DFT results

According to rev-vdW-DF2, CH3C(CH)CH(ads) → CH3CCH(ads) + CH(ads) on Mo(110) (remark: not checked against measurements) has an energy change of the surface reaction, each species adsorbed on its own of -1.12 eV.
At the rev-vdW-DF2 level, CO2* dissociation to CO* + O* on O/Ru(0001) with an initial coverage of 11.8 O atoms/nm² (1.02 nm² cell) (remark: not checked against measurements) shows an energy change of the surface reaction, each species adsorbed on its own of -0.11 eV.